Computed values

## LiBi2 [I4/mmm]
r2SCAN results
least plasma energy over polarisations: 4.60 eV
share of sunlight that a flat surface absorbs: 20 %
plasmonic quality −ε1/ε2 at 250 nm: 0.03
reflectance at 250 nm: 32 %
transmittance of daylight through a film 10 nm thick: 37 %
contrast of the reflectance between polarisations at 250 nm: 24 points